Al6P3SbAs2 [Pm, #6] by HSEsol (remark: doubtful: it includes the strain energy of another functional's geometry) => excess enthalpy over a mechanical mixture of Pm Al2PAs and Pm Al2PSb 12.39 meV/atom